Calculated properties

compound	system	method	remark	result
isolated neutral Cu–Bi atom pair	lowest-energy state found, classical scattering from the repulsive branch, as a function of c.m. collision energy	scalar-relativistic CCSD(T)	not checked against measurements	momentum transfer cross-section σ<sub>mt</sub> at a collision energy of 100 eV 4.74 Å²; momentum transfer cross-section σ<sub>mt</sub> at a collision energy of 300 eV 3.10 Å²
isolated neutral Ca–Cu atom pair	lowest-energy state found, classical scattering from the repulsive branch, as a function of c.m. collision energy	scalar-relativistic CCSD(T)	not checked against measurements	momentum transfer cross-section σ<sub>mt</sub> at a collision energy of 100 eV 3.22 Å²; momentum transfer cross-section σ<sub>mt</sub> at a collision energy of 300 eV 1.90 Å²; momentum transfer cross-section σ<sub>mt</sub> at a collision energy of 1000 eV 1.01 Å²; momentum transfer cross-section σ<sub>mt</sub> at a collision energy of 3000 eV 0.507 Å²
isolated neutral Mn–La atom pair	lowest-energy state found, classical scattering from the repulsive branch, as a function of c.m. collision energy	scalar-relativistic LDA	not checked against measurements	momentum transfer cross-section σ<sub>mt</sub> at a collision energy of 100 eV 3.95 Å²; momentum transfer cross-section σ<sub>mt</sub> at a collision energy of 300 eV 2.62 Å²; momentum transfer cross-section σ<sub>mt</sub> at a collision energy of 1000 eV 1.48 Å²; momentum transfer cross-section σ<sub>mt</sub> at a collision energy of 3000 eV 0.790 Å²
isolated neutral Cr–Te atom pair	lowest-energy state found, classical scattering from the repulsive branch, as a function of c.m. collision energy	scalar-relativistic LDA	not checked against measurements	momentum transfer cross-section σ<sub>mt</sub> at a collision energy of 100 eV 4.56 Å²; momentum transfer cross-section σ<sub>mt</sub> at a collision energy of 300 eV 2.83 Å²; momentum transfer cross-section σ<sub>mt</sub> at a collision energy of 1000 eV 1.47 Å²; momentum transfer cross-section σ<sub>mt</sub> at a collision energy of 3000 eV 0.770 Å²
an isolated pair of neutral Rb and Pd atoms	lowest electronic state found, classical scattering by the repulsive part of the potential, by centre-of-mass energy	scalar-relativistic CCSD(T)	not checked against measurements	momentum transfer cross-section σ<sub>mt</sub> at a collision energy of 100 eV 4.65 Å²; momentum transfer cross-section σ<sub>mt</sub> at a collision energy of 300 eV 3.03 Å²; momentum transfer cross-section σ<sub>mt</sub> at a collision energy of 1000 eV 1.73 Å²; momentum transfer cross-section σ<sub>mt</sub> at a collision energy of 3000 eV 0.898 Å²
isolated neutral Ne–Ca atom pair	lowest-energy state found, classical scattering from the repulsive branch, as a function of c.m. collision energy	scalar-relativistic LDA	not checked against measurements	momentum transfer cross-section σ<sub>mt</sub> at a collision energy of 100 eV 2.57 Å²; momentum transfer cross-section σ<sub>mt</sub> at a collision energy of 300 eV 1.37 Å²; momentum transfer cross-section σ<sub>mt</sub> at a collision energy of 1000 eV 0.648 Å²; momentum transfer cross-section σ<sub>mt</sub> at a collision energy of 3000 eV 0.263 Å²
isolated neutral Br–Te atom pair	lowest-energy state found, classical scattering from the repulsive branch, as a function of c.m. collision energy	scalar-relativistic CCSD(T)	not checked against measurements	momentum transfer cross-section σ<sub>mt</sub> at a collision energy of 100 eV 5.24 Å²; momentum transfer cross-section σ<sub>mt</sub> at a collision energy of 300 eV 3.24 Å²
isolated neutral Al–Pt atom pair	lowest-energy state found, classical scattering from the repulsive branch, as a function of c.m. collision energy	scalar-relativistic Hartree-Fock	not checked against measurements	momentum transfer cross-section σ<sub>mt</sub> at a collision energy of 100 eV 3.92 Å²; momentum transfer cross-section σ<sub>mt</sub> at a collision energy of 300 eV 2.43 Å²; momentum transfer cross-section σ<sub>mt</sub> at a collision energy of 1000 eV 1.26 Å²; momentum transfer cross-section σ<sub>mt</sub> at a collision energy of 3000 eV 0.637 Å²
isolated neutral Co–Tc atom pair	lowest-energy state found, classical scattering from the repulsive branch, as a function of c.m. collision energy	scalar-relativistic PBE0	not checked against measurements	momentum transfer cross-section σ<sub>mt</sub> at a collision energy of 100 eV 3.61 Å²; momentum transfer cross-section σ<sub>mt</sub> at a collision energy of 300 eV 2.35 Å²; momentum transfer cross-section σ<sub>mt</sub> at a collision energy of 1000 eV 1.36 Å²; momentum transfer cross-section σ<sub>mt</sub> at a collision energy of 3000 eV 0.733 Å²
an isolated pair of neutral Li and Pb atoms	lowest electronic state found, classical scattering by the repulsive part of the potential, by centre-of-mass energy	scalar-relativistic Hartree-Fock	not checked against measurements	momentum transfer cross-section σ<sub>mt</sub> at a collision energy of 100 eV 2.50 Å²; momentum transfer cross-section σ<sub>mt</sub> at a collision energy of 300 eV 1.32 Å²; momentum transfer cross-section σ<sub>mt</sub> at a collision energy of 1000 eV 0.575 Å²; momentum transfer cross-section σ<sub>mt</sub> at a collision energy of 3000 eV 0.241 Å²
an isolated pair of neutral V and Hg atoms	lowest electronic state found, classical scattering by the repulsive part of the potential, by centre-of-mass energy	scalar-relativistic PBE0	not checked against measurements	momentum transfer cross-section σ<sub>mt</sub> at a collision energy of 100 eV 4.62 Å²; momentum transfer cross-section σ<sub>mt</sub> at a collision energy of 300 eV 2.86 Å²; momentum transfer cross-section σ<sub>mt</sub> at a collision energy of 1000 eV 1.60 Å²; momentum transfer cross-section σ<sub>mt</sub> at a collision energy of 3000 eV 0.865 Å²
isolated neutral Cu–Ta atom pair	lowest-energy state found, classical scattering from the repulsive branch, as a function of c.m. collision energy	scalar-relativistic LDA	not checked against measurements	momentum transfer cross-section σ<sub>mt</sub> at a collision energy of 100 eV 4.07 Å²; momentum transfer cross-section σ<sub>mt</sub> at a collision energy of 300 eV 2.68 Å²; momentum transfer cross-section σ<sub>mt</sub> at a collision energy of 1000 eV 1.57 Å²; momentum transfer cross-section σ<sub>mt</sub> at a collision energy of 3000 eV 0.886 Å²
an isolated pair of neutral Cl and Ba atoms	lowest electronic state found, classical scattering by the repulsive part of the potential, by centre-of-mass energy	scalar-relativistic PBE0	not checked against measurements	momentum transfer cross-section σ<sub>mt</sub> at a collision energy of 100 eV 4.91 Å²; momentum transfer cross-section σ<sub>mt</sub> at a collision energy of 300 eV 2.90 Å²; momentum transfer cross-section σ<sub>mt</sub> at a collision energy of 1000 eV 1.41 Å²; momentum transfer cross-section σ<sub>mt</sub> at a collision energy of 3000 eV 0.680 Å²
isolated neutral H–Ba atom pair	lowest-energy state found, classical scattering from the repulsive branch, as a function of c.m. collision energy	scalar-relativistic MP2	not checked against measurements	momentum transfer cross-section σ<sub>mt</sub> at a collision energy of 100 eV 1.42 Å²; momentum transfer cross-section σ<sub>mt</sub> at a collision energy of 300 eV 0.632 Å²
isolated neutral Co–Rb atom pair	lowest-energy state found, classical scattering from the repulsive branch, as a function of c.m. collision energy	scalar-relativistic CCSD(T)	not checked against measurements	momentum transfer cross-section σ<sub>mt</sub> at a collision energy of 100 eV 3.69 Å²; momentum transfer cross-section σ<sub>mt</sub> at a collision energy of 300 eV 2.35 Å²; momentum transfer cross-section σ<sub>mt</sub> at a collision energy of 1000 eV 1.33 Å²; momentum transfer cross-section σ<sub>mt</sub> at a collision energy of 3000 eV 0.678 Å²
isolated neutral As–Ag atom pair	lowest-energy state found, classical scattering from the repulsive branch, as a function of c.m. collision energy	scalar-relativistic Hartree-Fock	not checked against measurements	momentum transfer cross-section σ<sub>mt</sub> at a collision energy of 100 eV 4.52 Å²; momentum transfer cross-section σ<sub>mt</sub> at a collision energy of 300 eV 2.93 Å²; momentum transfer cross-section σ<sub>mt</sub> at a collision energy of 1000 eV 1.60 Å²; momentum transfer cross-section σ<sub>mt</sub> at a collision energy of 3000 eV 0.841 Å²
an isolated pair of neutral Nb and Hf atoms	lowest electronic state found, classical scattering by the repulsive part of the potential, by centre-of-mass energy	scalar-relativistic ωB97M-V	not checked against measurements	momentum transfer cross-section σ<sub>mt</sub> at a collision energy of 100 eV 4.75 Å²; momentum transfer cross-section σ<sub>mt</sub> at a collision energy of 300 eV 3.17 Å²; momentum transfer cross-section σ<sub>mt</sub> at a collision energy of 1000 eV 1.86 Å²; momentum transfer cross-section σ<sub>mt</sub> at a collision energy of 3000 eV 1.04 Å²
isolated neutral Ru–Xe atom pair	lowest-energy state found, classical scattering from the repulsive branch, as a function of c.m. collision energy	scalar-relativistic MP2	not checked against measurements	momentum transfer cross-section σ<sub>mt</sub> at a collision energy of 100 eV 5.46 Å²; momentum transfer cross-section σ<sub>mt</sub> at a collision energy of 300 eV 3.55 Å²
an isolated pair of neutral Ga and Re atoms	lowest electronic state found, classical scattering by the repulsive part of the potential, by centre-of-mass energy	scalar-relativistic ωB97M-V	not checked against measurements	momentum transfer cross-section σ<sub>mt</sub> at a collision energy of 100 eV 4.54 Å²; momentum transfer cross-section σ<sub>mt</sub> at a collision energy of 300 eV 2.89 Å²; momentum transfer cross-section σ<sub>mt</sub> at a collision energy of 1000 eV 1.65 Å²; momentum transfer cross-section σ<sub>mt</sub> at a collision energy of 3000 eV 0.931 Å²
isolated neutral Sb–Re atom pair	lowest-energy state found, classical scattering from the repulsive branch, as a function of c.m. collision energy	scalar-relativistic PBE0	not checked against measurements	momentum transfer cross-section σ<sub>mt</sub> at a collision energy of 100 eV 5.69 Å²; momentum transfer cross-section σ<sub>mt</sub> at a collision energy of 300 eV 3.68 Å²; momentum transfer cross-section σ<sub>mt</sub> at a collision energy of 1000 eV 2.11 Å²; momentum transfer cross-section σ<sub>mt</sub> at a collision energy of 3000 eV 1.19 Å²
an isolated pair of neutral He and Lu atoms	lowest electronic state found, classical scattering by the repulsive part of the potential, by centre-of-mass energy	scalar-relativistic r2SCAN	not checked against measurements	momentum transfer cross-section σ<sub>mt</sub> at a collision energy of 100 eV 1.72 Å²; momentum transfer cross-section σ<sub>mt</sub> at a collision energy of 300 eV 0.880 Å²; momentum transfer cross-section σ<sub>mt</sub> at a collision energy of 1000 eV 0.377 Å²; momentum transfer cross-section σ<sub>mt</sub> at a collision energy of 3000 eV 0.153 Å²
an isolated pair of neutral Sr and I atoms	lowest electronic state found, classical scattering by the repulsive part of the potential, by centre-of-mass energy	scalar-relativistic Hartree-Fock	not checked against measurements	momentum transfer cross-section σ<sub>mt</sub> at a collision energy of 100 eV 6.13 Å²; momentum transfer cross-section σ<sub>mt</sub> at a collision energy of 300 eV 3.60 Å²; momentum transfer cross-section σ<sub>mt</sub> at a collision energy of 1000 eV 1.91 Å²; momentum transfer cross-section σ<sub>mt</sub> at a collision energy of 3000 eV 1.00 Å²
isolated neutral Pd–Bi atom pair	lowest-energy state found, classical scattering from the repulsive branch, as a function of c.m. collision energy	scalar-relativistic CCSD(T)	not checked against measurements	momentum transfer cross-section σ<sub>mt</sub> at a collision energy of 100 eV 5.78 Å²; momentum transfer cross-section σ<sub>mt</sub> at a collision energy of 300 eV 3.84 Å²
an isolated pair of neutral Lu and Ir atoms	lowest electronic state found, classical scattering by the repulsive part of the potential, by centre-of-mass energy	scalar-relativistic MP2	not checked against measurements; less sure, as one determinant describes the pair poorly; far from CCSD(T), as second order isn't enough	momentum transfer cross-section σ<sub>mt</sub> at a collision energy of 100 eV 4.97 Å²; momentum transfer cross-section σ<sub>mt</sub> at a collision energy of 300 eV 3.44 Å²
isolated neutral Mn–Te atom pair	lowest-energy state found, classical scattering from the repulsive branch, as a function of c.m. collision energy	scalar-relativistic ωB97M-V	not checked against measurements	momentum transfer cross-section σ<sub>mt</sub> at a collision energy of 100 eV 4.60 Å²; momentum transfer cross-section σ<sub>mt</sub> at a collision energy of 300 eV 2.85 Å²; momentum transfer cross-section σ<sub>mt</sub> at a collision energy of 1000 eV 1.49 Å²; momentum transfer cross-section σ<sub>mt</sub> at a collision energy of 3000 eV 0.783 Å²
an isolated pair of neutral B and Kr atoms	lowest electronic state found, classical scattering by the repulsive part of the potential, by centre-of-mass energy	scalar-relativistic MP2	not checked against measurements	momentum transfer cross-section σ<sub>mt</sub> at a collision energy of 100 eV 2.52 Å²; momentum transfer cross-section σ<sub>mt</sub> at a collision energy of 300 eV 1.32 Å²; momentum transfer cross-section σ<sub>mt</sub> at a collision energy of 1000 eV 0.569 Å²; momentum transfer cross-section σ<sub>mt</sub> at a collision energy of 3000 eV 0.229 Å²
an isolated pair of neutral Zn and Br atoms	lowest electronic state found, classical scattering by the repulsive part of the potential, by centre-of-mass energy	scalar-relativistic LDA	not checked against measurements	momentum transfer cross-section σ<sub>mt</sub> at a collision energy of 100 eV 3.76 Å²; momentum transfer cross-section σ<sub>mt</sub> at a collision energy of 300 eV 2.37 Å²; momentum transfer cross-section σ<sub>mt</sub> at a collision energy of 1000 eV 1.34 Å²; momentum transfer cross-section σ<sub>mt</sub> at a collision energy of 3000 eV 0.691 Å²
isolated neutral Fe–Te atom pair	lowest-energy state found, classical scattering from the repulsive branch, as a function of c.m. collision energy	scalar-relativistic MP2	not checked against measurements; less sure, as one determinant describes the pair poorly	momentum transfer cross-section σ<sub>mt</sub> at a collision energy of 100 eV 4.39 Å²; momentum transfer cross-section σ<sub>mt</sub> at a collision energy of 300 eV 2.79 Å²; momentum transfer cross-section σ<sub>mt</sub> at a collision energy of 1000 eV 1.50 Å²; momentum transfer cross-section σ<sub>mt</sub> at a collision energy of 3000 eV 0.792 Å²
an isolated pair of neutral Rb and Mo atoms	lowest electronic state found, classical scattering by the repulsive part of the potential, by centre-of-mass energy	scalar-relativistic LDA	not checked against measurements	momentum transfer cross-section σ<sub>mt</sub> at a collision energy of 100 eV 4.83 Å²; momentum transfer cross-section σ<sub>mt</sub> at a collision energy of 300 eV 3.05 Å²; momentum transfer cross-section σ<sub>mt</sub> at a collision energy of 1000 eV 1.64 Å²; momentum transfer cross-section σ<sub>mt</sub> at a collision energy of 3000 eV 0.852 Å²
isolated neutral Hg–Pb atom pair	lowest-energy state found, classical scattering from the repulsive branch, as a function of c.m. collision energy	scalar-relativistic CCSD(T)	not checked against measurements	momentum transfer cross-section σ<sub>mt</sub> at a collision energy of 100 eV 6.33 Å²; momentum transfer cross-section σ<sub>mt</sub> at a collision energy of 300 eV 4.23 Å²
an isolated pair of neutral K and As atoms	lowest electronic state found, classical scattering by the repulsive part of the potential, by centre-of-mass energy	scalar-relativistic MP2	not checked against measurements	momentum transfer cross-section σ<sub>mt</sub> at a collision energy of 100 eV 3.90 Å²; momentum transfer cross-section σ<sub>mt</sub> at a collision energy of 300 eV 2.28 Å²; momentum transfer cross-section σ<sub>mt</sub> at a collision energy of 1000 eV 1.11 Å²
an isolated pair of neutral Mo and In atoms	lowest electronic state found, classical scattering by the repulsive part of the potential, by centre-of-mass energy	scalar-relativistic MP2	not checked against measurements; less sure, as one determinant describes the pair poorly	momentum transfer cross-section σ<sub>mt</sub> at a collision energy of 100 eV 5.23 Å²; momentum transfer cross-section σ<sub>mt</sub> at a collision energy of 300 eV 3.27 Å²; momentum transfer cross-section σ<sub>mt</sub> at a collision energy of 1000 eV 1.85 Å²; momentum transfer cross-section σ<sub>mt</sub> at a collision energy of 3000 eV 1.01 Å²